Simulation summary

Calculations on GaMgPd(10-10) surface (space group P-62m) (film 21.3 angstroms in thickness) with HSEsol yield a calculated VBM–CBM gap of 0.00 eV.

Calculations on Fe2NiTe2 (space group Ibam) with r²SCAN+D3(BJ) yield a near-Fermi-level density of states (DOS, window half-width ≈ 0.2 eV) of 0.625 states/eV per atom, a spin polarization near EF of -31.76 % and a highest spin moment of any atom of 3.131 μB.

Calculations on iridium-site cobalt (CoIr) (next to 12 Ir) in Ir7Mo (space group Fm-3m) (on 1 of 28 sublattice sites) with MACE-MPA-0 (machine-learned potential) yield a ΔE_sub of 0.02 eV.

Calculations on BBaCuSe3(001) surface (space group C2/m) (film 7.1 angstroms in thickness) with r²SCAN+D4+SOC yield an E_vac − E_CBM of 2.98 eV.